{"compound": "Sr2Pt6BSb", "space_group": "R-3m", "method": "r²SCAN", "theoretical band gap including spin-orbit coupling [eV]": 0.00}
{"compound": "Sr2AuZn4Sn3", "space_group": "P-4m2", "method": "r²SCAN", "⟨V_Bader⟩(Sr) [Å³]": 20.0, "⟨V_Bader⟩(Au) [Å³]": 27.8, "⟨V_Bader⟩(Zn) [Å³]": 18.5, "⟨V_Bader⟩(Sn) [Å³]": 29.8}
{"compound": "ZrTi2", "space_group": "Cmcm", "method": "r²SCAN", "theoretical E_gap [eV]": 0.0}
{"compound": "NpFe", "space_group": "Fd-3m", "method": "r²SCAN", "closest Np–Fe contact distance [Å]": 2.73, "nearest-neighbour Np–Np distance [Å]": 2.73}
{"compound": "KNa5I6", "space_group": "C2/m", "method": "r²SCAN+rVV10", "closest Na–I contact distance [Å]": 3.12, "closest K–I contact distance [Å]": 3.38}
{"compound": "Ba2LaMg9", "space_group": "R-3m", "method": "r²SCAN", "Ba 5d contribution to N(EF) in states per eV per Ba atom": 1.42, "La 5d contribution to N(EF) in states per eV per La atom": 1.76, "La 4f contribution to N(EF) in states per eV per La atom": 0.17}
{"compound": "SrGe3Se4", "space_group": "Pm", "method": "r²SCAN+rVV10", "stiffness matrix element C46 [GPa]": 1.1}
{"compound": "LaPtAlN", "space_group": "P4/nmm", "method": "r²SCAN", "ε2 at 3 eV excluding the intraband (Drude) term": 7.8, "ε2 at 5 eV excluding the intraband (Drude) term": 7.1}
{"compound": "Zr4Pd7Ga6", "space_group": "Im-3m", "method": "r²SCAN", "occupation n_4d per Zr atom": 2.9, "occupied Zr 4d band center relative to the Fermi level [eV]": -2.42, "occupation n_4d per Pd atom": 9.2, "occupied Pd 4d band center relative to the Fermi level [eV]": -3.86, "occupation n_4s per Ga atom": 1.2, "occupied Ga 4s band center relative to the Fermi level [eV]": -6.88}
{"compound": "Li2PaSbO6", "space_group": "R-3", "method": "r²SCAN", "enthalpy of formation [eV per atom]": -2.6}
{"compound": "LaY2Ga6", "space_group": "P6/mmm", "method": "r²SCAN", "unscreened intraband plasma energy [eV]": 4.18, "smallest principal Drude plasma energy ħω_p [eV]": 3.79, "lowest-energy plasmon [eV]": 13.68, "αs (opaque sample) [%]": 50, "daylight transmittance of a 10 nm film [%]": 29, "hyperbolic spectral bandwidth Δ(ħω) [eV]": 0.00}
{"compound": "In2CrF4", "space_group": "I4/mmm", "method": "r²SCAN+U", "ħω_p [eV]": 2.17, "rms band velocity at the Fermi level [×10⁵ m/s]": 4.01, "bulk resistivity × electron mean free path [×10⁻¹⁶ Ω m²]": 43.2, "plasma frequency along the direction where it is lowest [eV]": 1.90, "maximum Drude plasma frequency [eV]": 2.29, "best-axis ρλ [×10⁻¹⁶ Ω m²]": 38.3}
{"compound": "Sc2ZrPd3", "space_group": "Cmmm", "method": "r²SCAN", "resistivity–mean free path product along the worst axis [×10⁻¹⁶ Ω m²]": 11.1}
{"compound": "Y3Mg3CuAuZn", "space_group": "P-6", "method": "r²SCAN", "Zn quadrupolar coupling magnitude [MHz]": 3.34, "Zn NQR frequency ν_NQR (highest line) [MHz]": 1.00}
{"compound": "MnAgZn4", "space_group": "P4/mmm", "method": "r²SCAN", "nearest-neighbour Zn–Zn distance [Å]": 2.65, "closest Mn–Zn contact distance [Å]": 2.69, "closest Ag–Zn contact distance [Å]": 2.78}
{"compound": "Sc4Pd2Ga5", "space_group": "P2/m", "method": "r²SCAN", "⟨V_Bader⟩(Sc) [Å³]": 11.5, "⟨V_Bader⟩(Pd) [Å³]": 21.7, "⟨V_Bader⟩(Ga) [Å³]": 22.0}